DFT results

| compound | space group | system | method | result | measured |
|---|---|---|---|---|---|
| tetragonal Li6NI2Br | No. 87 | - | r2SCAN shifted to the HSE06 gap | refractive index perpendicular to the c axis at 589 nm 2.05; refractive index along the c axis at 589 nm 2.06 | - |
| LaPdGa2 | Cmmm | - | r2SCAN | maximum ρλ over the transport axes 44.9 ×10⁻¹⁶ Ω m² | - |
| monoclinic Cs2TlAcBr6 | No. 14 | - | r2SCAN+rVV10 | average volume of cesium atoms by Bader partitioning 40.5 Å^3; average volume of thallium atoms by Bader partitioning 32.4 Å^3; average volume of actinium atoms by Bader partitioning 25.3 Å^3; average volume of bromine atoms by Bader partitioning 45.0 Å^3 | - |
| orthorhombic La2Ru | No. 62 | - | r2SCAN | Im ε_inter at ħω = 0.5 eV 55; Im ε_inter at ħω = 0.75 eV 33; Im ε_inter at ħω = 1 eV 26; Im ε_inter at ħω = 1.25 eV 24; Im ε_inter at ħω = 1.5 eV 24; Im ε_inter at ħω = 2 eV 20 | - |
| monoclinic BaPt2SnSb | No. 11 | - | r2SCAN | Ba 5d partial density of states at the Fermi level per eV per Ba atom 0.37; Pt 5d partial density of states at the Fermi level per eV per Pt atom 0.26; Sn 5s partial density of states at the Fermi level per eV per Sn atom 0.053; Sn 5p partial density of states at the Fermi level per eV per Sn atom 0.58; Sb 5s partial density of states at the Fermi level per eV per Sb atom 0.056; Sb 5p partial density of states at the Fermi level per eV per Sb atom 0.31 | - |
| pyrite-type OsTe2 | - | 189Os Mössbauer spectroscopy | r2SCAN | Os isomer shift relative to a ¹⁸⁹Ir source 1.16 mm/s | - |
| Sr3PtCu | P21/m | - | r2SCAN | maximum ρλ over the transport axes 31.0 ×10⁻¹⁶ Ω m² | - |
| monoclinic Ag2SiSe3 | No. 9 | - | r2SCAN+rVV10 | electron DOS effective mass 0.23 m₀; N_C (300 K) 2.7e+18 per cm³; gap to the next-higher conduction band 1.18 eV; m_h* 1.9 m₀; hole DOS effective mass 3.6 m₀; effective density of states for holes at room temperature 1.7e+20 per cm³ | - |
| monoclinic Zr2BeAs | No. 11 | - | r2SCAN | heat of formation -0.89 eV per atom | - |
| K2Pd(NO3)4 | P21/c | - | r2SCAN shifted to the HSE06 gap | refractive index n along [010] at λ = 589 nm 1.55; index of refraction at 589 nm for light polarized 29° from the c-axis 1.72; index of refraction at 39° to the a-axis for a wavelength of 589 nm 1.74 | - |
| orthorhombic CaZnOS | No. 29 | - | r2SCAN | atomic volume 17.7 A^3/atom | - |
| tetragonal ScNi4B4 | No. 137 | - | r2SCAN | N(E_F) 0.59 per eV per atom | - |
| monoclinic Rb2Ac2USe6 | No. 12 | - | r2SCAN+rVV10 | heat of formation -1.90 eV per atom | - |
| monoclinic KLaI4 | No. 10 | - | r2SCAN+rVV10 | nearest-neighbour bond length d(La–I) 3.11 Å; nearest-neighbour bond length d(K–I) 3.42 Å | - |
| cubic HfZrCoNi | No. 216 | - | r2SCAN | perceptual lightness L* 74; a* coordinate in CIELAB color space 2; CIELAB yellow-blue coordinate b* 6; chroma C* 6 | - |
| Li2Cu2PoO6 | C2/m | - | r2SCAN | average electron effective mass 0.90 m₀ | - |
| Rb3NaPbO4 | P21/c | - | r2SCAN shifted to the HSE06 gap | threshold energy for direct absorption of 1 per micrometer 3.18 eV; calculated absorption onset relative to the band gap 0.04 eV; threshold energy for direct absorption of 10 per micrometer 3.57 eV; direct absorption coefficient at 589 nm 0.00 per μm; ideal solar cell efficiency for a 0.5 μm thick absorber with direct absorption only 2.9 % | - |
| tetragonal TiCo4Ga3 | No. 139 | - | r2SCAN | Ti 3d partial density of states at the Fermi level per eV per Ti atom 0.34; Co 3d partial density of states at the Fermi level per eV per Co atom 0.33; Ga 4s partial density of states at the Fermi level per eV per Ga atom 0.017; Ga 4p partial density of states at the Fermi level per eV per Ga atom 0.12 | - |
| monoclinic MnV2Br6 | No. 12 | - | HSE06 | calculated E_gap 3.58 eV | - |
| FeTeBr7 | P1 | - | r2SCAN+U+rVV10 | magnitude of m_s(Fe) with SOC 3.85 Bohr magnetons | - |
| monoclinic RhSbP | No. 14 | - | r2SCAN | principal component of the electric field gradient at the phosphorus site -5.77 ×10²¹ V/m²; electric field gradient asymmetry η at the phosphorus nucleus 0.60 | - |
| tetragonal BaCu4VO(PO4)4 | No. 90 | - | r2SCAN+U | average volume of barium atoms by Bader partitioning 24.1 Å^3; average volume of copper atoms by Bader partitioning 10.9 Å^3; average volume of vanadium atoms by Bader partitioning 8.0 Å^3; average volume of phosphorus atoms by Bader partitioning 2.7 Å^3; average volume of oxygen atoms by Bader partitioning 14.2 Å^3 | - |
| Hf2ZrPd4Sb4 | I-42m | - | r2SCAN | number of 5d electrons per hafnium atom in filled states 2.9; band center ε_5d − E_VBM of occupied Hf states -2.65 eV; number of 4d electrons per zirconium atom in filled states 3.0; band center ε_4d − E_VBM of occupied Zr states -2.35 eV; number of 4d electrons per palladium atom in filled states 9.2; band center ε_4d − E_VBM of occupied Pd states -3.90 eV | - |
| ekanite (Ca2ThSi8O20) | - | - | r2SCAN shifted to the HSE06 gap | long-wavelength index of refraction 1.59; ion-clamped dielectric constant 2.53; refractive index at a wavelength of 589 nm 1.60; Δn (long-wavelength limit) 0.004; optical birefringence at 589 nm 0.005; Abbe no. 73 | refractive index = 1.58 (ekanite, single crystal, at 589 nm, in the basal plane) |